tetragonal SrHfO3, CB electrons; HSE06 + spin-orbit coupling; highest power factor over relaxation time (with a coefficient of at least 100 microvolt per K, 300 K) 6.6 ×10¹⁰ W/(m K² s); highest power factor over relaxation time (with a coefficient of at least 100 microvolt per K, 600 K) 25 ×10¹⁰ W/(m K² s)
Nb5Ga13 in #65, CB electrons; r²SCAN + spin-orbit coupling (remark: The undoped crystal's own electrons and holes change the coefficient by 10 μV/K or more up to 10²¹ per cm³ at 300 K, up to 10²¹ at 600 K and up to 10²¹ at 900 K, and the second set's often at heavier doping and lower temperature too. Those values, of which some even have their sign reversed, hang on the overlap, and on giving electrons and holes the same relaxation time. HSE06 gives these bands no gap); Seebeck coefficient at 300 K (doping 1e+18 per cm³) 11 μV/K; Seebeck coefficient at 300 K (doping 1e+19 per cm³) 11 μV/K; Seebeck coefficient at 300 K (doping 1e+20 per cm³) 11 μV/K; Seebeck coefficient at 300 K (doping 1e+21 per cm³) 10 μV/K